{"formula": "tetragonal CsKAgBiI4Br2", "sg": "I-4m2", "xc": "PBEsol+D3", "calculated band gap [eV]": 0.73}
{"formula": "Ni2TlSe2", "sg": "I4/mmm", "case": "(101) surface, 7.3 Å film", "xc": "DFT (PBEsol)", "E_surf [J/m²]": 0.47}
{"formula": "body-centered tetragonal In(0 0 1) surface", "case": "film thickness 9.1 Å", "xc": "WC+SOC", "remark": "doubtful: the k-mesh, or the interpolation on it, may be too coarse", "DOS within ~0.2 eV of EF [states/eV per atom]": 0.544}
{"formula": "rhombohedral TaCo2Ni", "sg": "R-3m", "xc": "SevenNet-0 (machine-learned potential)", "formation energy [eV per atom]": -0.32}
{"formula": "hexagonal Cd3Se2Te(10-10) surface", "sg": "P6_3mc", "case": "film thickness 7.6 Å", "xc": "PBE+D3(BJ)", "VBM depth below vacuum [eV]": 5.34}
{"formula": "monoclinic Cs2CrFeCl6", "sg": "C2/m", "xc": "LDA+U", "largest local magnetic moment (spin contribution) [Bohr magnetons]": 3.709}
{"formula": "orthorhombic TlAlPAs", "sg": "Pmm2", "case": "point defect S(P), 1 in every 8 substituted", "xc": "DFT (PBE)", "lattice parameter a [Å]": 4.124, "b-axis length [Å]": 4.204, "unit cell dimension c [Å]": 6.006, "mean dopant-site bond length (CN = 4) [Å]": 2.636, "change in average atomic volume [%]": 1.023}
{"formula": "monoclinic In2Al3As5", "sg": "C2", "xc": "PBE0", "calculated widest band gap in the vicinity of the Fermi level [eV]": 2.435, "calculated energy gap between occupied and unoccupied states [eV]": 2.435}
{"formula": "cubic RuCoAl2", "sg": "Fm-3m", "xc": "DFT (PBE)", "remark": "doubtful", "DOS within ~0.4 eV of EF [states/eV per atom]": 0.497}
{"formula": "tetragonal TiAl(1 0 0) surface", "sg": "P4/nmm", "case": "film thickness 9.8 Å", "xc": "DFT (PBEsol)", "electron work function [eV]": 3.55}
{"formula": "MnP-type IrSi", "sg": "Pnma", "case": "(100) surface, 5.5 Å film", "xc": "DFT (PBEsol)", "DOS within ~0.2 eV of EF [states/eV per atom]": 0.880}
{"formula": "monoclinic InAl5PAs5", "sg": "Cm", "case": "neutral point defect V(As) (site 5 of 5), 36-site supercell, all Δμ = 0 relative to the elemental phases", "xc": "DFT (r2SCAN)", "formation energy E_f [eV]": 3.81}
{"formula": "RuPd2NiGe2", "sg": "P-4m2", "case": "Fe substituting for Ru, 1 in 4", "xc": "DFT (PBE)", "lattice parameter a [Å]": 3.680, "unit cell dimension c [Å]": 6.479, "mean dopant-site bond length (CN = 8) [Å]": 2.493, "change in average atomic volume [%]": -0.930}
{"formula": "rhombohedral GeSiCSn(11-20) surface", "sg": "R3m", "case": "film thickness 9.4 Å", "xc": "WC", "remark": "doubtful: it includes the strain energy of another functional's geometry", "E_surf [J/m²]": 1.17}
{"formula": "monoclinic ScYO3(1 0 0) surface", "sg": "C2/m", "case": "film thickness 17.5 Å", "xc": "RPBE", "calculated band gap [eV]": 3.85, "observed": "ScYO3 (amorphous): band gap 6.0 eV (film)"}
{"formula": "TiPdSi2", "sg": "Pmc21", "case": "(110) surface, 8.8 Å film", "xc": "DFT (PBE)", "electron work function [eV]": 4.46}
{"formula": "half-Heusler VFeSb(1 1 0) surface", "case": "film thickness 4.1 Å", "xc": "MACE-MPA-0 (machine-learned potential)", "E_surf [J/m²]": 1.37}
{"formula": "CaZnC2O6", "sg": "R-3", "xc": "MACE-MPA-0 (machine-learned potential)", "enthalpy of mixing ΔH_mix from the R-3c end members CaCO3 and ZnCO3 [meV atom⁻¹]": 3.367}
{"formula": "monoclinic Sc3AlInN5", "sg": "Cm", "xc": "WC", "remark": "doubtful: it includes the strain energy of another functional's geometry", "enthalpy of mixing ΔH_mix from the C2/m end members Sc3In2N5 and Sc3Al2N5 [meV atom⁻¹]": 24.41}
{"formula": "Hf3S5Te", "case": "two-dimensional crystal", "xc": "DFT (LDA)", "CBM depth below vacuum [eV]": 5.24}
{"formula": "rhombohedral LiAg2In2", "sg": "R-3m", "xc": "DFT (PBE)", "volume per atom [Å^3/atom]": 20.3}
{"formula": "rhombohedral Pb2SSe", "sg": "R-3m", "xc": "DFT (LDA)", "remark": "doubtful: it includes the strain energy of another functional's geometry", "formation energy [eV per atom]": -0.54}
{"formula": "orthorhombic WMo", "sg": "Pmm2", "case": "vanadium substitutional on W (site 3 of 4), 1 in every 16 substituted", "xc": "DFT (PBEsol)", "lattice parameter a [Å]": 4.436, "b-axis length [Å]": 4.437, "unit cell dimension c [Å]": 6.274, "mean dopant-site bond length (CN = 8) [Å]": 2.703, "change in average atomic volume [%]": -0.547}
{"formula": "Ge3Si3N8", "sg": "P-6", "xc": "mBJ", "calculated widest band gap in the vicinity of the Fermi level [eV]": 4.148, "calculated energy gap between occupied and unoccupied states [eV]": 4.148}